Calculated properties

Calculations on an O atom (bonded to 3 Ga; 3.37 Å from the defect) at an O vacancy holding one H (charge +1; as H on metal; the missing O was bonded to 2 Ga and 1 Zn; nearest metals Ga at 1.6 Å, Zn at 2.3 Å, Ga at 2.8 Å, Ga at 2.8 Å and Ga at 3.2 Å) in Ga-Zn-O in the amorphous phase (Ga:Zn at. ratio 5:1) with r²SCAN (remark: not checked against measurements; a learned potential made the glass; without the cell's charged background, about 0.2 eV higher per unit of positive charge; with the core hole its sign may differ) yield an initial-state O 1s core-level shift (CLS) from the mean O binding energy in the defect-free film of -0.29 eV and an O 1s binding energy shift without final-state effects, relative to the same atom in the absence of the defect of 0.04 eV.
Calculations on an O atom (bonded to 3 In and 1 Zn; 2.94 Å from the defect) at an O vacancy holding one H (charge -1; as H on metal; the missing O was bonded to 2 In and 2 Zn; nearest metals Zn at 1.9 Å, In at 2.2 Å, In at 2.3 Å, Zn at 2.3 Å and Zn at 3.0 Å) in amorphous indium gallium zinc oxide with an atomic ratio of In:Ga:Zn = 3:1:1 with r²SCAN (remark: not checked against measurements; a learned potential made the glass; it may ionize in a larger cell; metals trap two of the electrons, and in HSE06 such forms are almost never as stable as charge +1; without the cell's charged background, about 0.2 eV higher per unit of positive charge; with the core hole its sign may differ) yield an initial-state O 1s core-level shift (CLS) from the mean O binding energy in the defect-free film of -0.26 eV and an O 1s binding energy shift without final-state effects, relative to the same atom in the absence of the defect of -0.07 eV.
Calculations on an O atom (bonded to 2 In and 1 Zn; 3.56 Å from the defect) at an O vacancy (charge 0; the missing O was bonded to 3 In; nearest metals In at 2.1 Å, In at 2.2 Å, In at 2.8 Å, In at 3.6 Å and In at 3.6 Å) in amorphous In-Ga-Zn oxide (In:Ga:Zn = 10:1:1) with r²SCAN (remark: not checked against measurements; a learned potential made the glass; it may ionize in a larger cell; includes a lasting rearrangement of the glass; with the core hole its sign may differ) yield an initial-state O 1s core-level shift (CLS) from the mean O binding energy in the defect-free film of -0.48 eV and an O 1s binding energy shift without final-state effects, relative to the same atom in the absence of the defect of -0.35 eV.
With r²SCAN, we obtain for an O atom (bonded to 3 Ga; 2.70 Å from the defect) at an O vacancy holding one H (charge -1; as H on metal; the missing O was bonded to 3 Ga; nearest metals Ga at 1.7 Å, Ga at 1.9 Å, Ga at 2.1 Å, Ga at 3.1 Å and Ga at 3.3 Å) in amorphous Ga2O3 (remark: not checked against measurements; a learned potential made the glass; metals trap two of the electrons; includes a lasting rearrangement of the glass; without the cell's charged background, about 0.2 eV higher per unit of positive charge; with the core hole its sign may differ) an initial-state O 1s core-level shift (CLS) from the mean O binding energy in the defect-free film of 0.47 eV and an O 1s binding energy shift without final-state effects, relative to the same atom in the absence of the defect of 0.22 eV.
With r²SCAN, we obtain for an O atom (bonded to 1 In, 1 Ga and 1 Zn; 3.27 Å from the defect) at an O vacancy (charge +2; the missing O was bonded to 2 Ga and 2 Zn; nearest metals Ga at 2.1 Å, Zn at 2.2 Å, Zn at 2.5 Å, Ga at 2.6 Å and Ga at 3.4 Å) in amorphous indium gallium zinc oxide with an atomic ratio of In:Ga:Zn = 1:2:1 (remark: not checked against measurements; a learned potential made the glass; without the cell's charged background, about 0.2 eV higher per unit of positive charge; with the core hole its sign may differ) an initial-state O 1s core-level shift (CLS) from the mean O binding energy in the defect-free film of 0.04 eV and an O 1s binding energy shift without final-state effects, relative to the same atom in the absence of the defect of 0.31 eV.
With r²SCAN, we obtain for an O atom (bonded to 2 Ga and 1 Zn; to 3 Ga without the defect; 1.82 Å from the defect) at an O vacancy (charge +2; the missing O was bonded to 2 Ga and 1 Zn; nearest metals Zn at 1.8 Å, Ga at 2.1 Å, Ga at 2.6 Å, Zn at 3.0 Å and Ga at 3.3 Å) in Ga-Zn-O in the amorphous phase (Ga:Zn at. ratio 2:1) (remark: not checked against measurements; a learned potential made the glass; without the cell's charged background, about 0.2 eV higher per unit of positive charge; with the core hole its sign may differ) an initial-state O 1s core-level shift (CLS) from the mean O binding energy in the defect-free film of 0.01 eV and an O 1s binding energy shift without final-state effects, relative to the same atom in the absence of the defect of 0.34 eV.
Calculations on an O atom (bonded to 3 In; 2.62 Å from the defect) at interstitial H (charge -1; as H on metal; nearest metals Zn at 1.6 Å, In at 2.6 Å, Zn at 2.7 Å, Ga at 3.1 Å and Zn at 3.1 Å) in amorphous indium gallium zinc oxide with an atomic ratio of In:Ga:Zn = 5:1:6 with r²SCAN (remark: not checked against measurements; a learned potential made the glass; usually not the lowest form at this charge; includes a lasting rearrangement of the glass; without the cell's charged background, about 0.2 eV higher per unit of positive charge; with the core hole its sign may differ) yield an initial-state O 1s core-level shift (CLS) from the mean O binding energy in the defect-free film of -0.52 eV and an O 1s binding energy shift without final-state effects, relative to the same atom in the absence of the defect of -0.24 eV.
Calculations on an O atom (bonded to 1 In and 2 Ga; 2.79 Å from the defect) at an O vacancy with one H 2.1 Å away (charge -1; as H on metal; the missing O was bonded to 1 In and 2 Ga; the metals nearest to the vacant site are Ga at 1.6 Å, Ga at 1.6 Å, In at 2.3 Å, Ga at 3.5 Å and Ga at 3.8 Å) in amorphous indium gallium zinc oxide with an atomic ratio of In:Ga:Zn = 2:3:1 with r²SCAN (remark: not checked against measurements; a learned potential made the glass; metals trap two of the electrons, and in HSE06 such forms are almost never as stable as charge +1; without the cell's charged background, about 0.2 eV higher per unit of positive charge; with the core hole its sign may differ) yield an initial-state O 1s core-level shift (CLS) from the mean O binding energy in the defect-free film of -0.39 eV and an O 1s binding energy shift without final-state effects, relative to the same atom in the absence of the defect of -0.17 eV.